First-principles data

At the DFT-r2SCAN level, Mn4Al13Si4 (F-43m) shows an average on-site IFC (Mn) of 223 N/m, an average on-site IFC (Al) of 108 N/m and an average on-site IFC (Si) of 189 N/m.

At the DFT-r2SCAN level, Li₂PtO₃ (C2/m) shows an average on-site IFC (Li) of 44 N/m, an average on-site IFC (Pt) of 702 N/m and an average on-site IFC (O) of 215 N/m.

According to r2SCAN+rVV10, NaCl-type CsI has an average on-site IFC (Cs) of 24 N/m and an average on-site IFC (I) of 22 N/m.

At the r2SCAN+rVV10 level, ordered Cd₀.₇₅Zn₀.₂₅Se (P4̄3m) shows an average on-site IFC (Cd) of 92 N/m, an average on-site IFC (Zn) of 90 N/m and an average on-site IFC (Se) of 124 N/m.

At the DFT-r2SCAN level, Rb₂PbO₃ (Cmc2₁) shows an average on-site IFC (Rb) of 40 N/m, an average on-site IFC (Pb) of 341 N/m and an average on-site IFC (O) of 126 N/m.

At the r2SCAN+U level, kieserite-type NiSeO₄·H₂O shows an average on-site IFC (Ni) of 199 N/m, an average on-site IFC (H) of 242 N/m, an average on-site IFC (Se) of 942 N/m and an average on-site IFC (O) of 331 N/m.

According to DFT-r2SCAN, Na₂Cu₃Ge₄O₁₂ (P1̄) has an average on-site IFC (Na) of 63 N/m, an average on-site IFC (Cu) of 225 N/m, an average on-site IFC (Ge) of 568 N/m and an average on-site IFC (O) of 264 N/m.

At the DFT-r2SCAN level, MgPdF₆ (R3̄) shows an average on-site IFC (Mg) of 165 N/m, an average on-site IFC (Pd) of 794 N/m and an average on-site IFC (F) of 161 N/m.

At the DFT-r2SCAN level, BaAgF₄ (I4/mcm) shows an average on-site IFC (Ag) of 227 N/m, an average on-site IFC (Ba) of 117 N/m and an average on-site IFC (F) of 79 N/m.

According to DFT-r2SCAN, Ga(SO₄)F (P1̄) has an average on-site IFC (Ga) of 302 N/m, an average on-site IFC (S) of 1265 N/m, an average on-site IFC (O) of 393 N/m and an average on-site IFC (F) of 153 N/m.

According to r2SCAN+rVV10, Al₂Se₂S (C2/m) has an average on-site IFC (Al) of 155 N/m, an average on-site IFC (Se) of 146 N/m and an average on-site IFC (S) of 124 N/m.

According to r2SCAN+rVV10, CrAsS₃ (Pnma) has an average on-site IFC (Cr) of 196 N/m, an average on-site IFC (As) of 139 N/m and an average on-site IFC (S) of 142 N/m.